Si(100)-(2×1), with one OH and one H on each dimer, and every OH on the same side of the row, reaction O-[C3H9Si]* + MoCl5 → O-MoCl4* + [C3H9Si]Cl at a full inhibitor layer of (dimethylamino)trimethylsilane (bound by SiMe3(NMe2) + H* → SiC3H9* + C2H7N; 3.4 per nm²), less one molecule per cell,, 1.18 nm² cell by r²SCAN+rVV10 (remark: an unconfirmed saddle; its electronic state is in doubt) => dTS(Si–Cl), reacting atoms 2.54 Å, dTS(Mo–O), reacting atoms 2.11 Å, dTS(Si–O), reacting atoms 2.19 Å, dTS(Mo–Cl), reacting atoms 2.44 Å
(101)-oriented α-cristobalite SiO2 with single ≡Si–OH groups at a surface concentration of 4.9 nm⁻², reaction O-[C3H9Si]* + HfCl4 → O-HfCl3* + [C3H9Si]Cl at a full inhibitor layer of (dimethylamino)trimethylsilane (bound by SiMe3(NMe2) + H* → SiC3H9* + C2H7N; 2.5 per nm²), 1.63 nm² cell by r²SCAN+rVV10 => dTS(Si–Cl), reacting atoms 3.42 Å, dTS(Hf–O), reacting atoms 2.16 Å, dTS(Si–O), reacting atoms 2.46 Å, dTS(Hf–Cl), reacting atoms 2.49 Å
a-Al2O3 with a surface OH coverage of 7.2 per nm², reaction O-[C8H11O2Si]* + MoCl5 → O-MoCl4* + [C8H11O2Si]Cl at a full inhibitor layer of trimethoxy(phenyl)silane (bound by SiPh(OMe)3 + H* → SiC8H11O2* + CH4O; 1.8 per nm²), less one molecule per cell,, 1.11 nm² cell by r²SCAN+rVV10 (remark: an unconfirmed saddle; one patch of a glass that a learned potential made; the slab has a lower form) => dTS(Si–Cl), reacting atoms 2.46 Å, dTS(Mo–O), reacting atoms 1.82 Å, dTS(Si–O), reacting atoms 1.83 Å, dTS(Mo–Cl), reacting atoms 2.49 Å
Si0.5Ge0.5(100):OH,H with OH on Si and H on Ge in each dimer, alternating sides along the row, reaction O-[C3H9Si]* + HfCl4 → O-HfCl3* + [C3H9Si]Cl at a full inhibitor layer of (dimethylamino)trimethylsilane (bound by SiMe3(NMe2) + H* → SiC3H9* + C2H7N; 3.3 per nm²), less one molecule per cell,, 1.22 nm² cell by r²SCAN+rVV10 (remark: one random arrangement of the alloy) => dTS(Si–Cl), reacting atoms 2.64 Å, dTS(Hf–O), reacting atoms 2.15 Å, dTS(Si–O), reacting atoms 2.22 Å, dTS(Hf–Cl), reacting atoms 2.45 Å